Computed values

formula; case; functional; remark; result
Ga in place of one Si atom 3.1 Å below the Si-terminated PtSi(011) surface; axes b < a < c; rev-vdW-DF2; this method missed its lab check on pure metals; "E_form(Ga_Si) with respect to GaH₃(g) − 3/2 H₂(g) and solid Si -1.65 eV; E_segr from a like site at 5.1 Å depth to this site (negative if exothermic) 0.06 eV"
Si(100)-(2×1) with two F atoms per dimer, one at each end; "Si atom (in Cl2HSi; bonded to H and 2 Cl, and to F of the surface) of reacted SiHCl3 (split into Cl2FHSi (with F from the slab, with no bond to the surface) and Cl (on Si)), surface coverage 0.85 nm⁻²"; r2SCAN ΔSCF on r2SCAN+rVV10 geometries; "its lab check passed, but had no case like this; other products may be lower"; "BE(Si 2p3/2) relative to E_vac of the surface prior to adsorption (single-line experimental calibration) 109.01 eV; Si 2p3/2 BE shift from the substrate signal 3.47 eV; ΔBE_initial(Si 2p3/2) vs. substrate peak 1.12 eV; final-state (screening) contribution to the Si 2p3/2 binding energy shift from the substrate line 2.35 eV"